{"compound": "CdIn2O4", "space_group": "I41/amd, no. 141", "system": "Cd-site Ag (AgCd), 1 of 4 replaced", "method": "HSE06", "remark": "doubtful: it includes the strain energy of another functional's geometry", "energy of substitution [eV]": 3.7}
{"compound": "Pt5SSe5Te4", "space_group": "P3m1, no. 156", "system": "Se-site P (PSe) (site 2 of 5), 1 of 15 replaced", "method": "MACE-MPA-0 (machine-learned potential)", "remark": "doubtful: it includes the strain energy of another functional's geometry", "energy of substitution [eV]": 0.2}
{"compound": "AgAu5", "space_group": "P4/mmm, no. 123", "system": "Ag-site Cu (CuAg), 1 of 4 replaced", "method": "PBEsol", "energy of substitution [eV]": 0.2}
{"compound": "ordered GaAs0.5Sb0.5", "space_group": "P1, no. 1", "system": "Ga-site Sn (SnGa) (site 4 of 4), 1 of 16 replaced", "method": "PET-MAD-S 1.6 (machine-learned potential)", "energy of substitution [eV]": 0.8}
{"compound": "HfTiGe2O8", "space_group": "Pm", "system": "F substituting for O (site 7 of 8), 1 in 32", "method": "SevenNet-0 (machine-learned potential)", "energy of substitution [eV]": -0.6}
{"compound": "MoRh4", "space_group": "C2/m, no. 12", "system": "Mo-site W (WMo), 1 of 6 replaced", "method": "r²SCAN", "energy of substitution [eV]": 0.0}
{"compound": "Se5TaTe3W3", "space_group": "P3m1, no. 156", "system": "Se-site P (PSe) (site 1 of 5), 1 of 15 replaced", "method": "r2SCAN+rVV10", "energy of substitution [eV]": 1.1}
{"compound": "L12 Pt3Ti", "space_group": "Pm-3m, no. 221", "system": "Pt-site Sc (ScPt), 1 of 24 replaced", "method": "PET-OMat-S (machine-learned potential)", "energy of substitution [eV]": -0.1}
{"compound": "Sc4PAsSb2", "space_group": "P2/m", "system": "Se substituting for As, 1 in 4", "method": "HSE06", "remark": "doubtful: it includes the strain energy of another functional's geometry", "energy of substitution [eV]": -0.7}
{"compound": "Sb3Y5", "space_group": "P63/mcm, no. 193", "system": "Sb-site As (AsSb), 1 of 12 replaced", "method": "HSE06", "remark": "doubtful: it includes the strain energy of another functional's geometry", "energy of substitution [eV]": -0.2}
{"compound": "L21 AlCo2Mn", "system": "Mn-site Cu (CuMn), 1 of 8 replaced", "method": "r²SCAN", "energy of substitution [eV]": 1.0}
{"compound": "mitrofanovite Pt3Te4", "system": "Pt-site Ti (TiPt) (next to 6 Te), 1 of 12 replaced", "method": "r²SCAN", "energy of substitution [eV]": -0.2}
{"compound": "stibnite S3Sb2", "space_group": "Pnma, no. 62", "system": "Sb-site Mn (MnSb) (5-fold site), 1 of 16 replaced", "method": "vdW-DF-cx", "remark": "doubtful: it includes the strain energy of another functional's geometry", "energy of substitution [eV]": 0.1}
{"compound": "CoNi9Pt2", "space_group": "P4/mmm, no. 123", "system": "Pt-site Ag (AgPt), 1 of 8 replaced", "method": "r²SCAN", "energy of substitution [eV]": 1.2}
{"compound": "β-MgMoO4", "system": "Mo-site Zn (ZnMo) (site 2 of 2), 1 of 4 replaced", "method": "HSE06", "energy of substitution [eV]": 10.7}
{"compound": "As3La8PtTe4", "space_group": "R-3m, no. 166", "system": "Te-site S (STe) (site 1 of 2), 1 of 8 replaced", "method": "r²SCAN", "energy of substitution [eV]": -0.6}
{"compound": "Mn2Ir9Rh", "space_group": "P4/mmm", "system": "Zn substituting for Rh, 1 in 4", "method": "PBEsol", "energy of substitution [eV]": -0.1}
{"compound": "AsGeRu2Sr", "space_group": "I4mm, no. 107", "system": "Ru-site Au (AuRu), 1 of 10 replaced", "method": "HSE06", "energy of substitution [eV]": 0.7}
{"compound": "Al2La3", "space_group": "P4/mbm, no. 127", "system": "La-site Sr (SrLa) (6-fold site), 1 of 18 replaced", "method": "r2SCAN+SOC", "remark": "doubtful: it includes the strain energy of another functional's geometry", "energy of substitution [eV]": 0.6}
{"compound": "α2-AlTi3", "system": "Ti-site As (AsTi), 1 of 18 replaced", "method": "PBEsol", "energy of substitution [eV]": -0.8}
{"compound": "O3SiZn", "space_group": "Ibam, no. 72", "system": "Zn-site As (AsZn), 1 of 8 replaced", "method": "PBEsol", "energy of substitution [eV]": 3.8}
{"compound": "CdHg3Zn2S6", "space_group": "P3m1", "system": "Au substituting for Zn (site 2 of 2), 1 in 6", "method": "r²SCAN", "energy of substitution [eV]": 2.6}
{"compound": "HfNi2Si2", "space_group": "I4/mmm, no. 139", "system": "Hf-site Cd (CdHf), 1 of 5 replaced", "method": "r2SCAN+SOC", "energy of substitution [eV]": 3.6}
{"compound": "Pb3S4SeSn2", "space_group": "C2, no. 5", "system": "Pb-site Bi (BiPb) (site 3 of 3), 1 of 15 replaced", "method": "N12", "remark": "doubtful: it includes the strain energy of another functional's geometry", "energy of substitution [eV]": 0.7}